DFT results

According to PET-OMAD-S (machine-learned potential), monoclinic PdSi2Ti (space group P21/m) (+2.4% biaxial strain in the (100) plane) has a volume of 14.6 Å3/atom. At the PET-OMAD-S (machine-learned potential) level, monoclinic CN5Nb3V3 (space group Cm) shows a lowest optical phonon frequency at Γ (imaginary shown as negative) of 180.9 cm-1. According to DFT-PBEsol, monoclinic AgCo4 (space group C2) (+4.5% shear strain between [100] and [010]) has an electronic DOS in a window of about ±0.2 eV centered on the Fermi energy of 1.014 states/eV per atom, an electron spin polarization in an energy window around E_F of -68.39 %, a largest local spin magnetic moment μ_spin of 1.681 μ_B, a strain energy E_s of 4.915 meV atom⁻¹ and a σ_shear of 2.894 GPa. According to RPBE, TiSi (space group Cmmm) (+2.25% biaxial strain in the (001) plane) has an electronic DOS in a window of about ±0.2 eV centered on the Fermi energy of 0.628 states/eV per atom, a strain energy E_s of 8.544 meV atom⁻¹ and a mean biaxial stress (tension positive) of 3.911 GPa. At the DFT-r2SCAN level, a 2D form of S3SeZr2 shows an EA of 5.74 eV. According to r2SCAN0, rhombohedral HgSSeZn (space group R3m) has a calculated VBM–CBM gap of 1.52 eV. According to WC, tetragonal BiBr2F2Na (space group P4mm) (+1% biaxial strain in the (001) plane) has a calculated VBM–CBM gap of 1.56 eV. According to WC, tetragonal F4FeRb (space group P4/mmm) (remark: doubtful: it includes the strain energy of another functional's geometry) has an enthalpy of formation of -2.38 eV/atom.